Formula, Case, Theory, Remark, Solution energy (taking up bixbyite In2O3 and giving off monoclinic HfO2) [eV per In]
freestanding (-111)-oriented monoclinic HfO2 (P21/c) thin film with a thickness of 6 cation layers, "2 substitutional In (Hf site, second cation layer) and 1 V_O per 44 Å² supercell, clean slab", one-shot HSE06 on r2SCAN+rVV10 orbitals and geometries, not checked against measurements, 0.972